Calculated properties

Q: What does PBEsol give for YZrPt4 [F-43m]?
A: The lattice constant a is 7.514 Å, the density is 15.04 g/cm³, the mean distance to the nearest neighbour is 2.808 Å, the shortest distance from Zr to its first shell of neighbours is 3.115 Å and the longest distance from Zr to its first shell of neighbours is 3.254 Å.

Q: What does PBEsol give for Ag2Hg [P6/mmm] (remark: without LO-TO splitting)?
A: The highest zone-center phonon frequency is 156 cm-1.

Q: What does r2SCAN give for a two-dimensional crystal of MoSnS4?
A: The density of states within about 0.2 eV of the Fermi level is 0.373 states/eV per atom.

Task: estimate the PBEsol result for NaTaS3 [C2/m] (at 2 GPa).
Answer: volume 20.7 Å³/atom